{"formula": "NaAgCl2", "sg": "P-3m1, no. 164", "case": "-0.75% biaxial strain in the (0001) plane", "xc": "DFT-LDA", "hole effective mass (harmonic mean over directions) [mₑ]": 1.216, "strain-induced change in total energy [meV/atom]": 0.130, "avg. in-plane stress (+ = tension) [GPa]": -0.240}
{"formula": "In3P2As", "sg": "Cm, no. 8", "xc": "GGA-PBEsol", "remark": "doubtful: the gap is so narrow that the bands may be inverted", "hole effective mass (harmonic mean over directions) [mₑ]": 0.077}
{"formula": "KScTi2O6", "sg": "Pmm2, no. 25", "xc": "r2SCAN meta-GGA", "hole effective mass (harmonic mean over directions) [mₑ]": 2.167}
{"formula": "RuO4", "sg": "C2/c, no. 15", "case": "-0.75% biaxial strain in the (100) plane", "xc": "r2SCAN+D3(BJ)", "remark": "doubtful", "hole effective mass (harmonic mean over directions) [mₑ]": 2.413}
{"formula": "ordered GeSe0.5Te0.5", "case": "sheet, -2% uniaxial strain in its plane, at right angles to a shortest lattice vector", "xc": "DFT-LDA", "hole effective mass (harmonic mean over directions) [mₑ]": 0.158}
{"formula": "Pb2BiTaO6", "sg": "Amm2, no. 38", "case": "+0.8% biaxial strain in the (001) plane", "xc": "GGA-PBE", "hole effective mass (harmonic mean over directions) [mₑ]": 0.640, "strain-induced change in total energy [meV/atom]": 0.784, "avg. in-plane stress (+ = tension) [GPa]": 0.861}
{"formula": "alpha-cristobalite-like CO2", "measured": "CO2 (solid, Pa-3): Young's modulus = 13.12 GPa (80 K)", "xc": "GGA-PBEsol", "hole effective mass (harmonic mean over directions) [mₑ]": 1.380, "shear modulus (VRH average) [GPa]": 138.8, "Young's modulus (Voigt–Reuss–Hill average) [GPa]": 311.0, "elastic tensor component C11 [GPa]": 354.6, "elastic tensor component C12 [GPa]": 25.21, "elastic tensor component C13 [GPa]": 67.39}
{"formula": "ordered SrHf0.5Zr0.5O3", "sg": "P2_1/c, no. 14", "case": "+2.4% biaxial strain in the (001) plane", "xc": "GGA-PBEsol", "remark": "doubtful", "hole effective mass (harmonic mean over directions) [mₑ]": 8.885}
{"formula": "SnSe2", "sg": "Ibam, no. 72", "xc": "DFT-LDA", "remark": "doubtful", "hole effective mass (harmonic mean over directions) [mₑ]": 1.529}
{"formula": "Li4ZrS3O", "sg": "Cmc21", "xc": "GGA-PBE", "hole effective mass (harmonic mean over directions) [mₑ]": 1.220}
{"formula": "Mg2ZnO3", "sg": "P-3m1", "case": "+0.8% uniaxial strain along [0001]", "xc": "r2SCAN+D4", "hole effective mass (harmonic mean over directions) [mₑ]": 1.103, "strain-induced change in total energy [meV/atom]": 0.603, "longitudinal stress in uniaxial tension (+) or compression (−) [GPa]": 2.586}
{"formula": "CaCdZnTe3", "sg": "P3m1, no. 156", "xc": "GGA-PBE", "hole effective mass (harmonic mean over directions) [mₑ]": 0.439}
{"formula": "ScNbO4", "sg": "P-4m2, no. 115", "case": "on the lattice of YNbO4", "xc": "DFT-LDA", "hole effective mass (harmonic mean over directions) [mₑ]": 1.478}
{"formula": "GeSi2O6", "sg": "C222, no. 21", "xc": "DFT-LDA", "remark": "doubtful", "hole effective mass (harmonic mean over directions) [mₑ]": 3.101}
{"formula": "ordered W0.5Mo0.5Te2", "case": "sheet, +6% uniaxial strain along a shortest lattice vector", "xc": "vdW-DF-cx", "hole effective mass (harmonic mean over directions) [mₑ]": 0.491}
{"formula": "BeHgZnTe3", "sg": "Cm, no. 8", "xc": "GGA-PBEsol", "hole effective mass (harmonic mean over directions) [mₑ]": 0.191}
{"formula": "In2AlAs3", "sg": "Pm, no. 6", "case": "+1.2% uniaxial strain along [100]", "xc": "r2SCAN meta-GGA", "hole effective mass (harmonic mean over directions) [mₑ]": 0.119, "strain-induced change in total energy [meV/atom]": 1.040, "longitudinal stress in uniaxial tension (+) or compression (−) [GPa]": 1.067}
{"formula": "GeSb2Te4", "case": "sheet", "xc": "GGA-PBEsol", "hole effective mass (harmonic mean over directions) [mₑ]": 0.225, "in-plane ⟨Y2D⟩ [N/m]": 89.18}
{"formula": "ordered Ga0.5Al0.5P0.875Sb0.125", "sg": "Pm, no. 6", "xc": "GGA-PBEsol", "hole effective mass (harmonic mean over directions) [mₑ]": 0.231}
{"formula": "KCO2", "sg": "Pbam, no. 55", "case": "+1.5% shear strain between [010] and [001]", "xc": "revPBE", "remark": "doubtful", "hole effective mass (harmonic mean over directions) [mₑ]": 3.219}
{"formula": "Pb3SnTi2O9", "sg": "P4mm, no. 99", "xc": "GGA-PBE", "hole effective mass (harmonic mean over directions) [mₑ]": 0.709}
{"formula": "ordered In1.5Al0.5O3", "sg": "R3, no. 146", "xc": "GGA-PBE", "remark": "doubtful", "hole effective mass (harmonic mean over directions) [mₑ]": 2.540}
{"formula": "Ba3Ti2PbO9", "sg": "Amm2, no. 38", "case": "at 16 GPa", "xc": "mBJ", "remark": "doubtful", "hole effective mass (harmonic mean over directions) [mₑ]": 1.652}
{"formula": "HfGeO4", "sg": "C2/m, no. 12", "xc": "GGA-PBEsol", "remark": "doubtful", "hole effective mass (harmonic mean over directions) [mₑ]": 2.248}